With r2SCAN+D3(BJ), we obtain for BiS2 (C2/m) (-1.6% uniaxial strain along [001]) an a-axis length of 15.79 Å, a lattice parameter b of 4.030 Å, a cell parameter along the c axis of 11.23 Å, a ρ of 6.378 g/cc, an avg. NN distance r_NN of 2.433 Å and a minimum distance from Bi to its nearest neighbors of 2.621 Å.

Calculations on Ni₃Ti₅ (P4/mmm, tetragonal) ((001) in-plane biaxial strain of -2.4%) with r²SCAN yield an a-axis length of 2.904 Å, a cell parameter along the c axis of 13.35 Å, a ρ of 6.128 g/cc, an avg. NN distance r_NN of 2.589 Å, a minimum distance from Ti to its nearest neighbors of 2.542 Å and a largest Ti–ligand distance in the first coordination shell of 3.503 Å.

With r²SCAN, we obtain for AlIrTaLi (F-43m, cubic) an a-axis length of 6.128 Å, a ρ of 11.75 g/cc and an avg. NN distance r_NN of 2.654 Å.

With GGA-PBEsol, we obtain for FePt4Ni4 (I4/mmm) an a-axis length of 7.825 Å, a cell parameter along the c axis of 3.725 Å, a ρ of 15.59 g/cc, an avg. NN distance r_NN of 2.514 Å, a minimum distance from Ni to its nearest neighbors of 2.521 Å and a largest Ni–ligand distance in the first coordination shell of 2.709 Å.